compound  case  functional  remark  E_des(etch product) [eV]
α-AlF3(01-12), six-coordinated site  reaction Al(CH3CN)2* + 3 F* → Al vacancy + AlF3(CH3CN)2(g) at a top Al atom (originally bonded to 6 F), periodic surface cell, 1.92 nm² in area  rev-vdW-DF2//r2SCAN+rVV10  not checked against measurements; a state may be metastable  4.43